DFT results

With hybrid DFT (HSE06), we obtain for HgKCsSe₂ (I-4m2) a volume of 35.4 Å³/atom.
Calculations on cadmium indium selenide (I-42m) with DFT (r2SCAN) yield a volume of 29.2 Å³/atom.
With PET-OMat-S (machine-learned potential), we obtain for LaNiSn (P63/mmc) a volume of 24.1 Å³/atom.
With DFT (PBEsol), we obtain for Ru3IrGeSi3 (R3) a volume of 13.3 Å³/atom.